Simulation summary

When Rh5Cu [P4/mmm, No. 123] (12 GPa) is calculated with r2SCAN meta-GGA, the near-Fermi-level density of states (DOS, window half-width ≈ 0.2 eV) is 1.182 states/eV per atom.
When HfTi2Rh2NiAl3 [Amm2, No. 38] is calculated with AM05, the near-Fermi-level density of states (DOS, window half-width ≈ 0.2 eV) is 0.477 states/eV per atom.
When Y4ZrCu [P4/mmm, No. 123] is calculated with rev-vdW-DF2, the near-Fermi-level density of states (DOS, window half-width ≈ 0.2 eV) is 1.178 states/eV per atom.
We ran r2SCAN meta-GGA on Cr2InB2 [Cmmm, No. 65] and found that its near-Fermi-level density of states (DOS, window half-width ≈ 0.2 eV) is 0.704 states/eV per atom.
When BaCaAu2Ag2 [P-3m1, No. 164] (8 GPa) is calculated with LDA (VWN), the near-Fermi-level density of states (DOS, window half-width ≈ 0.2 eV) is 0.308 states/eV per atom.
We ran DFT (PBEsol) on CrB4 [Immm] (+1.6% biaxial strain in the (001) plane) and found that its near-Fermi-level density of states (DOS, window half-width ≈ 0.2 eV) is 0.123 states/eV per atom, its E_strained − E_unstrained is 7.542 meV atom⁻¹ and its average of the two in-plane principal stresses (tension taken as positive) is 9.934 GPa.
When CdCuVO4 [Cm] is calculated with DFT (PBEsol), the near-Fermi-level density of states (DOS, window half-width ≈ 0.2 eV) is 0.322 states/eV per atom and the largest single-site spin moment (m_max) is 0.144 μ_B.
We ran HSE12+SOC on NbZrTi2N4 [Pmm2, No. 25] (in the unit cell of HfZrTi2N4) and found that its near-Fermi-level density of states (DOS, window half-width ≈ 0.2 eV) is 0.322 states/eV per atom.
We ran optB86b-vdW on ε-Cu3Sn [Pmmn, No. 59] ((001)-plane biaxial strain: +1.6%) and found that its near-Fermi-level density of states (DOS, window half-width ≈ 0.2 eV) is 0.257 states/eV per atom.
We ran HSE06 hybrid DFT on ZnGaAl [F-43m, No. 216] and found that its near-Fermi-level density of states (DOS, window half-width ≈ 0.2 eV) is 0.281 states/eV per atom, its mean Fermi velocity ⟨vF⟩ is 13.05 10⁵ m/s, its modulus of rigidity (Hill average) is 19.14 GPa, its Hill-averaged Young's modulus is 52.17 GPa, its elastic modulus C11 is 78.16 GPa and its elastic modulus C12 is 56.27 GPa.
When Ti3Ni2Au3 [P-62m, No. 189] is calculated with optPBE-vdW, the near-Fermi-level density of states (DOS, window half-width ≈ 0.2 eV) is 0.866 states/eV per atom.
When Nb5Ag [Cmmm, No. 65] is calculated with vdW-DF, the near-Fermi-level density of states (DOS, window half-width ≈ 0.2 eV) is 1.036 states/eV per atom.
When YAu3P [P4mm, No. 99] is calculated with HSE06 hybrid DFT, the near-Fermi-level density of states (DOS, window half-width ≈ 0.2 eV) is 0.282 states/eV per atom.
We ran DFT (PBEsol) on TiRu2In [Fm-3m, No. 225] and found that its near-Fermi-level density of states (DOS, window half-width ≈ 0.2 eV) is 1.035 states/eV per atom, its mean Fermi velocity ⟨vF⟩ is 2.715 10⁵ m/s, its modulus of rigidity (Hill average) is 77.62 GPa, its Hill-averaged Young's modulus is 207.7 GPa, its elastic modulus C11 is 292.1 GPa and its elastic modulus C12 is 174.0 GPa.
We ran mBEEF on KLiBe2Sb2 [P-3m1, No. 164] (in the unit cell of KLiBe2As2) and found that its near-Fermi-level density of states (DOS, window half-width ≈ 0.2 eV) is 0.055 states/eV per atom.
We ran r2SCAN meta-GGA on BaLaZn2Si2 [P-3m1, No. 164] and found that its near-Fermi-level density of states (DOS, window half-width ≈ 0.2 eV) is 0.529 states/eV per atom.